HfTa2Se6 (C2/m) | r2SCAN+rVV10 | wavelength of the dip in reflectivity 420 nm | minimum reflectance of the dip 19 %
orthorhombic Sr5ZnIn2 (Pbam, No. 55) | r²SCAN | V_zz at the Zn nucleus -6.50 ×10²¹ V/m² | zinc electric field gradient (EFG) asymmetry parameter 0.57 | magnitude of the Zn quadrupole coupling constant 19.2 MHz | highest Zn NQR frequency 5.45 MHz | V_zz at the In nucleus -9.46 ×10²¹ V/m² | indium electric field gradient (EFG) asymmetry parameter 0.80
rhombohedral ordered K0.5Na0.5Br (R-3m, No. 166) | r2SCAN+rVV10 | V_zz at the K nucleus -0.78 ×10²¹ V/m² | potassium electric field gradient (EFG) asymmetry parameter 0.00 | magnitude of the K quadrupole coupling constant 1.14 MHz | highest K NQR frequency 0.569 MHz | V_zz at the Na nucleus 0.183 ×10²¹ V/m² | sodium electric field gradient (EFG) asymmetry parameter 0.00
orthorhombic CuAg2Au2Zn (Pmc21, No. 26) | r²SCAN | V_zz at the Cu nucleus 2.23 ×10²¹ V/m² | copper electric field gradient (EFG) asymmetry parameter 0.81 | magnitude of the Cu quadrupole coupling constant 11.9 MHz | highest Cu NQR frequency 6.56 MHz | V_zz at the Zn nucleus -1.57 ×10²¹ V/m² | zinc electric field gradient (EFG) asymmetry parameter 0.16
rhombohedral La2Ru3Si (R-3m, No. 166) | r²SCAN | nearest-neighbour bond length d(Ru–Si) 2.56 Å | nearest-neighbour bond length d(La–Ru) 2.87 Å
monoclinic LaAg2TeO6 (P21/c, No. 14) | r²SCAN | silver 4d occupation number per atom 9.7 | Ag 4d-band center vs. E_F (occupied states) -2.48 eV | lanthanum 5d occupation number per atom 1.2 | La 5d-band center vs. E_F (occupied states) -3.82 eV | lanthanum 4f occupation number per atom 0.2 | La 4f-band center vs. E_F (occupied states) -2.52 eV
monoclinic ordered La3GeSe1.5S0.5 (C2/m, No. 12) | r2SCAN+rVV10 | V_zz at the Ge nucleus -0.68 ×10²¹ V/m² | germanium electric field gradient (EFG) asymmetry parameter 0.78 | magnitude of the Ge quadrupole coupling constant 3.21 MHz | highest Ge NQR frequency 0.507 MHz | V_zz at the S nucleus -1.17 ×10²¹ V/m² | sulfur electric field gradient (EFG) asymmetry parameter 0.29
MgHf (P-3m1) | r²SCAN | volume 22.6 A^3/atom
orthorhombic LaY2Se3 (Immm, No. 71) | r2SCAN+rVV10 | unscreened free-electron (Drude) plasma energy 5.45 eV | minimum unscreened ħω_p over polarizations 5.11 eV | energy of the lowest-lying plasmon 11.72 eV | plasmonic figure of merit −ε′/ε″ at 633 nm 1.1 | total solar absorptance of an opaque surface 36 % | light transmittance τ_v of a 10 nm layer 72 %
trigonal Ag2Zr(PO4)2 (P-3, No. 147) | r²SCAN | non-SOC r2SCAN band gap 3.43 eV
Ca8Ga2Al (C2/m) | r²SCAN | aluminum site moment -0.10 Bohr magnetons
Pt6ZnBi (P4/mmm) | r²SCAN | Pt 5d projected DOS at the Fermi level (states/eV per Pt atom) 0.64 | Zn 3d projected DOS at the Fermi level (states/eV per Zn atom) 0.002 | Bi 6s projected DOS at the Fermi level (states/eV per Bi atom) 0.001 | Bi 6p projected DOS at the Fermi level (states/eV per Bi atom) 0.039